First-principles data

## Rb2MgCl2I2 (I4/mmm), (100) slab, 12.7 Å thick film
r2SCAN results
ionization energy: 5.6 eV